Simulation summary

BeGeAs2 (I-42d), (110) surface; r²SCAN+rVV10; CBM depth below vacuum (semi-local functional) 4.32 eV; semilocal ionisation potential IP = E_vac − EV 5.20 eV
YSc3O6 (Ia-3), (111) surface; r²SCAN; surface formation energy 1.07 J/m^2
Li2MgVSi5O13 (P-1); r²SCAN; cell volume per atom 11.3 Å^3/atom
Sc4BiS2 (P63/mmc); r²SCAN+rVV10; E_form -1.42 eV/atom
NaCaBN2 (Pnma); r²SCAN; cell volume per atom 14.5 Å^3/atom
CuInSiS4 (I-4); DD-r²SCANH with spin-orbit coupling; calculated Eg 3.01 eV
barium zinc molybdenum oxide (Ba2ZnMoO6) (Fm-3m); r²SCAN+U; magnetic moment 0.00 Bohr magnetons per atom
Mg15HgCd8Te8Se16 (P1); HSEsol; E_form -1.04 eV/atom